DFT results

Task: estimate the RPBE at r2SCAN's lattice result for a Be substitutional on Ga (Be<sub>Ga</sub>) in CuAu-I ordered InGaAs<sub>2</sub> (ordered In and Ga in alternate (001) planes (the actual alloy is mostly disordered), charge -1, point group D2d).
Answer: mean bond length d_Be–As from the defect Be to its 4 nearest As atoms (64-atom host supercell, 1×1×1 k-mesh) 2.296 Å